DFT results

sulvanite-type Cu3NbS4 [P-43m] | DFT (PBE) | hole mass (harmonic mean over directions) 0.827 m_e
Al5Ga3Sb3As5 [Cm, no. 8] | r2SCAN meta-GGA | hole mass (harmonic mean over directions) 0.178 m_e | energy of mixing from Ga3Al5Sb8 and Ga3Al5As8 in the Cm structure 39.06 meV/atom
ZrSSe [P3m1, no. 156], 2D sheet, 1 layer | PBE+D3(BJ) | hole mass (harmonic mean over directions) 0.204 m_e
Cd3ZnBa4O4Se4 [Pm, no. 6] | DFT (PBE) | hole mass (harmonic mean over directions) 0.407 m_e
hafnium germanate (HfGeO4) [Fmmm, no. 69] | DFT (PBEsol) (remark: doubtful) | hole mass (harmonic mean over directions) 2.165 m_e
Bi2Sb2Se3TeS2 [Cm, no. 8] | PBE+D3(BJ) (remark: doubtful: the gap is so narrow that the bands may be inverted) | hole mass (harmonic mean over directions) 0.312 m_e
Li4SSe [R-3m] | DFT (PBE) | hole mass (harmonic mean over directions) 0.646 m_e | shear modulus (Hill average) 29.00 GPa | Young's modulus (Hill average) 69.35 GPa | elastic constant C11 76.53 GPa | elastic constant C12 19.20 GPa
disodium trisulfide (Na2S3) [Cmc21, no. 36] | DFT-LDA (remark: doubtful) | hole mass (harmonic mean over directions) 1.132 m_e
Sn4Ge4Te9S3 [P1] | rVV10 (remark: doubtful: the gap is so narrow that the bands may be inverted) | hole mass (harmonic mean over directions) 0.667 m_e
In2Al3Sb5 [Imm2] | rev-vdW-DF2 | hole mass (harmonic mean over directions) 0.292 m_e
TaCu3S2Te2 [Cmm2, no. 35] | DFT-LDA | hole mass (harmonic mean over directions) 0.392 m_e
Ga2SeS [R3m], sheet, 3 layers | DFT (PBE) | hole mass (harmonic mean over directions) 3.171 m_e
zinc orthosilicate (Zn2SiO4) [Pbam, no. 55] | DFT (PBEsol) | hole mass (harmonic mean over directions) 1.164 m_e | shear modulus (Hill average) 72.34 GPa | Young's modulus (Hill average) 192.1 GPa
Cd6ZnMgS3Se5 [Cm, no. 8] | DFT-LDA | hole mass (harmonic mean over directions) 0.296 m_e | energy of mixing from Mg2Cd6S3Se5 and Zn2Cd6S3Se5 in the Cm structure -2.669 meV/atom
Ag10P2S8I3Cl [Cm, no. 8] | r2SCAN meta-GGA (remark: doubtful) | hole mass (harmonic mean over directions) 1.300 m_e
hafnium zirconium platinum germanide (Hf3ZrPt4Ge4) [P-43m, no. 215] | DFT (PBEsol) | hole mass (harmonic mean over directions) 0.353 m_e | shear modulus (Hill average) 65.75 GPa | Young's modulus (Hill average) 173.9 GPa | highest zone-centre vibration of the computed cell 237.6 cm⁻¹ | energy of mixing from ZrPtGe and HfPtGe in the F-43m structure -0.273 meV/atom | Poisson's ratio (Hill average) 0.323
In2Al6Te2Se3S3 [P3m1, no. 156] | PBE+D3(BJ) | hole mass (harmonic mean over directions) 0.674 m_e | energy of mixing from In8Te2Se3S3 and Al8Te2Se3S3 in the P3m1 structure 24.46 meV/atom | highest zone-centre vibration of the computed cell 450.1 cm⁻¹
r-boron nitride, 2D sheet, 2 layers | non-SCC DFTB+LJ (tight binding) | hole mass (harmonic mean over directions) 0.655 m_e
YIn2N3 [Cmcm] | DFT (PBE) | hole mass (harmonic mean over directions) 0.671 m_e
MoO3-II [P21/m] | rev-vdW-DF2 (remark: doubtful) | hole mass (harmonic mean over directions) 1.737 m_e
Rb4F2BrCl [P4/m, no. 83] | r2SCAN meta-GGA (remark: doubtful) | hole mass (harmonic mean over directions) 1.288 m_e
GeAsSe [Pnna, no. 52], 2D sheet, 2 layers | r2SCAN+D3(BJ) | hole mass (harmonic mean over directions) 1.243 m_e
Al4PAs3 [Pm, no. 6] | DFT (PBEsol) | hole mass (harmonic mean over directions) 0.312 m_e | shear modulus (Hill average) 39.67 GPa | Young's modulus (Hill average) 101.3 GPa | highest zone-centre vibration of the computed cell 407.0 cm⁻¹ | Poisson's ratio (Hill average) 0.277 | Vickers hardness (empirical estimate) 5.991 GPa
In3AlO6 [R3] | vdW-DF-cx (remark: doubtful) | hole mass (harmonic mean over directions) 1.657 m_e
In2ZnTeSe3 [Cm, no. 8] | DFT (PBEsol) | hole mass (harmonic mean over directions) 0.185 m_e | energy of mixing from ZnIn2Se4 and ZnIn2Te4 in the I-42m structure 6.661 meV/atom
Ga2Se2S [P1] | PBE+D4 | hole mass (harmonic mean over directions) 0.369 m_e
ScBi2AlO6 [R3] | DFT-LDA (remark: doubtful) | hole mass (harmonic mean over directions) 1.656 m_e
MoWS2Te2 [Cm, no. 8] | rVV10 | hole mass (harmonic mean over directions) 1.821 m_e | shear modulus (Hill average) 25.44 GPa | Young's modulus (Hill average) 64.00 GPa | Poisson's ratio (Hill average) 0.258
Ac4O4Br3Cl [I4mm] | DFT (PBEsol) | hole mass (harmonic mean over directions) 0.721 m_e | shear modulus (Hill average) 32.71 GPa | Young's modulus (Hill average) 83.64 GPa | highest zone-centre vibration of the computed cell 481.7 cm⁻¹ | energy of mixing from AcOCl and AcOBr in the P4/nmm structure 4.409 meV/atom | Poisson's ratio (Hill average) 0.278
cadmium magnesium telluride (CdMgTe2) [P-4m2, no. 115] | DFT (PBEsol) | hole mass (harmonic mean over directions) 0.279 m_e
InGaSeTe [P3m1], sheet, 2 layers | PBE+D3(BJ) | hole mass (harmonic mean over directions) 1.783 m_e
SnLi4Ge3N4O4 [P1, no. 1] | DFT (PBEsol) | hole mass (harmonic mean over directions) 0.878 m_e | energy of mixing from LiSnNO and LiGeNO in the Pca21 structure 5.781 meV/atom